DFT results

Ni4MgPb [P-6m2], at 10 GPa by PBEsol → a-axis lattice constant 4.170 Å, lattice constant c 5.039 Å, density 10.20 g cm⁻³, nearest-neighbor distance averaged over all atoms 2.415 Å, average distance from the Pb site to its 11 nearest neighbors 2.608 Å
zinc-blende GeC [F-43m] by LDA → longitudinal sound speed in the polycrystalline material 8.292 km s⁻¹, shear sound speed (polycrystalline) 5.241 km s⁻¹, elastic Debye temperature θ_D 762.1 K